Computed values

With r2SCAN+rVV10, we obtain for single Cd atom on unsupported 1H-phase MoSe2 monolayer with a pore left by removing one Mo and its full shell of six Se (remark: not checked against measurements; the empty opening is metastable; the atom falls into the opening, which then holds it; leaving the opening costs more) a ΔE‡ for passage through the sheet, relative to the landing site of 0.00 eV.